Task: estimate the CCSD(T)//PBE0-D3(BJ) result for the gas-phase reaction Te(OMe)2 + NH3 → Te(NH2)(OMe) + MeOH (remark: not checked against measurements).
Answer: enthalpy change of the reaction at 298 K 6.7 kJ mol⁻¹

Task: estimate the r²SCAN-D4//PBE0-D3(BJ) result for the gas-phase reaction Cu(acac)2 + H2 → CuH(acac) + Hacac (acac: acetylacetonato) (remark: not checked against measurements).
Answer: enthalpy change of the reaction at 298 K 143.1 kJ mol⁻¹

Task: estimate the r²SCAN-D4//PBE0-D3(BJ) result for the gas-phase reaction AlH2(vinyl) → AlH + C2H4 (remark: not checked against measurements).
Answer: enthalpy change of the reaction at 298 K 144.1 kJ mol⁻¹

Task: estimate the PBE0-D3(BJ)//ωB97X-D3(BJ) result for the addition channel of the gas-phase WOF₄ + N₂H₄ reaction leading to W(NH₂NH)(OH)F₄ (remark: not checked against measurements).
Answer: ΔH of reaction at 298 K -39.2 kJ mol⁻¹